Simulation summary

LAK on r2SCAN geometries run on low-density amorphous InGaZnO₄ (5.53 g/cm³), O atom (bonded to 1 Ga and 2 Zn; 3.34 Å from the defect) at an O vacancy holding two H (charge 0; as two H on metals; the missing O was bonded to 1 Ga and 2 Zn; nearest metals Zn at 1.7 Å, Ga at 2.2 Å, Zn at 2.6 Å, Zn at 3.3 Å and Ga at 3.7 Å) (remark: such values missed their lab check; a learned potential made the glass; includes a lasting rearrangement of the glass) finished: ¹⁷O quadrupole coupling constant (C_Q) = 5.20 MHz